Crystal, Space group, Method, Remark, Total magnetic moment per atom [Bohr magnetons per atom]
Li3PSe4, "I-42m, No. 121", r2SCAN, -, 0.0
NbIBr3, "Cc, No. 9", r2SCAN+D4, -, 0.0
Nb2B3Br15, P3, r2SCAN+D4, the magnetic order is undecided, 0.1
LiCoFeO3, C2/c, r2SCAN+U, -, 0.0
LiCaAl4, "F-43m, No. 216", r2SCAN, -, 0.0
K3Au4, "R-3m, No. 166", r2SCAN, -, 0.0
Rb2PoBr6, "Fm-3m, No. 225", r2SCAN+rVV10, -, 0.0
CoOsTaO6, P42nm, r2SCAN, -, 0.0